## Na₂InSn [P6₃/mmc]
MACE-MPA-0 (machine-learned potential) results
G_H: 3.88 GPa
Young's modulus (Voigt–Reuss–Hill average): 10.95 GPa
second-order elastic constant C11: 32.02 GPa
second-order elastic constant C12: 28.69 GPa
second-order elastic constant C13: 11.83 GPa
second-order elastic constant C33: 25.44 GPa

## In₂GaAl₃N₆ [Cm]
MACE-MPA-0 (machine-learned potential) results
G_H: 87.46 GPa
Young's modulus (Voigt–Reuss–Hill average): 222.1 GPa
Voigt-Reuss-Hill Poisson ratio ν_VRH: 0.270
calculated Vickers hardness (empirical relation): 13.21 GPa
isotropic aggregate V_P: 7.314 km s⁻¹
v_t (polycrystal): 4.107 km s⁻¹

## ZrCoAuIn [P4mm]
PET-OMat-S (machine-learned potential) results
G_H: 18.30 GPa
Young's modulus (Voigt–Reuss–Hill average): 51.57 GPa
second-order elastic constant C11: 112.2 GPa
second-order elastic constant C12: 72.88 GPa
second-order elastic constant C13: 95.40 GPa
second-order elastic constant C33: 124.2 GPa

## ordered AlP₀.₂₅As₀.₅Sb₀.₂₅ [Pm]
PET-MAD-S 1.6 (machine-learned potential) results
G_H: 37.88 GPa
Young's modulus (Voigt–Reuss–Hill average): 95.09 GPa
Voigt-Reuss-Hill Poisson ratio ν_VRH: 0.255
calculated Vickers hardness (empirical relation): 5.721 GPa
isotropic aggregate V_P: 5.673 km s⁻¹
v_t (polycrystal): 3.253 km s⁻¹